With transition-state theory on HSE06-D3(BJ)//r2SCAN+rVV10, we obtain for (dimethylamino)dimethyl(octyl)silane adsorbed on amorphous HfO2 with 6.7×10¹⁴ OH/cm² (10 Pa gas pressure, 2.39 nm² cell) (remark: not checked against measurements; includes a rearrangement of the surface; one patch of a glass that a learned potential made) a log10(equilibrium coverage) of the molecularly adsorbed species at 250 °C, as a fraction of sites and with reactions neglected of 0.0.
With RPBE//r2SCAN+rVV10, we obtain for the reaction C2H5S* → C2H5* + S* at a full inhibitor layer of diethyl disulfide (bound by Et2S2 → 2 C2H5S*; 2.7 per nm²) on clean (110) facet of W (1.48 nm² supercell) (remark: r2SCAN+rVV10 missed its lab check on layers' densities and losses; the products may lie far above their lowest places) an E_rxn, adsorbed final state of -0.50 eV.
With rev-vdW-DF2//r2SCAN+rVV10, we obtain for the reaction Ru(EtCp)2 → Ru(EtCp)* + EtCp* (Ru(EtCp)2 = bis(ethylcyclopentadienyl)ruthenium) at a full inhibitor layer of butanoic acid (bound by nPrCOOH → C4H7O2* + ½ H2; 6.1 per nm²), less one molecule per cell, on clean (111) facet of Cu (1.48 nm² supercell) (remark: not checked against measurements; a surface atom is drawn up, over an unknown barrier; from a constrained structure, not a true saddle; the inhibitors move aside, over an unknown barrier) an ETS − E(separated reactants) of 4.22 eV and an activation barrier from the adsorbed state of 4.69 eV.
Calculations on the reaction C3H9Si* + H2 → C3H10Si + H* at a full inhibitor layer of (diethylamino)trimethylsilane (bound by SiMe3(NEt2) → C4H10N* + SiC3H9*; 1.3 per nm²) on clean (110) facet of Mo (1.54 nm² supercell) with r2SCAN+rVV10 (remark: the saddle may be that of another motion) yield a q_Bader of the reacting Si atom at the transition state of 1.79 e.
Calculations on bis(ethylcyclopentadienyl)ruthenium adsorbed on a full inhibitor layer of aniline (bound by aniline → C6H6N* + H*; 1.4 per nm²) on a-SiO2 in the dried state (surface concentration of free OH: 1.4/nm²) with Si sites that are strained and exposed (10 Pa gas pressure, 1.45 nm² cell) with transition-state theory on HSE06-D3(BJ)//r2SCAN+rVV10 (remark: not checked against measurements; one patch of a glass that a learned potential made; the slab has a lower form; with estimated vibrations) yield a log10(equilibrium coverage) of the molecularly adsorbed species at 250 °C, as a fraction of sites and with reactions neglected of -5.0.
With rev-vdW-DF2//r2SCAN+rVV10, we obtain for the reaction [C4H7O]* + HfCp2Me2 → Me* + [C4H7O]Hf(C5H5)2Me* (HfCp2Me2 = bis(cyclopentadienyl)dimethylhafnium) at a full inhibitor layer of butanal (bound by butanal → C4H7O* + ½ H2; 3.8 per nm²) on clean (0001) facet of Ru (1.57 nm² supercell) (remark: not checked against measurements) an ETS − E(separated reactants) of 0.42 eV, an activation barrier from the adsorbed state of 1.04 eV and a reaction energy from the separated reactants to the adsorbed products of -0.68 eV.
With r2SCAN+rVV10, we obtain for the reaction C4H9S* → C4H9* + S* at a full inhibitor layer of butanethiol (bound by BuSH + OH* → C4H9S* + H2O; 3.8 per nm²) on disordered RuO2 layer on Ru(0001), with 3.8 OH per nm² (a model of ruthenium's native oxide) (1.57 nm² supercell) (remark: its electronic state is in doubt; one patch of a glass that a learned potential made) a q_Bader of the reacting Ru atom at the transition state of 1.32 e, a q_Bader of the reacting C atom at the transition state of -0.16 e and a q_Bader of the reacting S atom at the transition state of -0.32 e.
With transition-state theory on optB88-vdW//r2SCAN+rVV10, we obtain for the reaction Mo(NtBu)2(NMe2)2 → MoC12H30N4(H)* (in which the surface's Si-H bond parts, with what it took from the surface in brackets; Mo(NtBu)2(NMe2)2 = bis(tert-butylimido)bis(dimethylamido)molybdenum) on 2×1-reconstructed Si(100) with both atoms of each dimer terminated by one H apiece (10 Pa gas pressure, 2.36 nm² cell) (remark: r2SCAN+rVV10 missed its lab check on sticking probabilities; from a constrained structure, not a true saddle; with estimated vibrations) a log10[k(250 °C)/s⁻¹] for the adsorbed precursor state reacting of 9.1.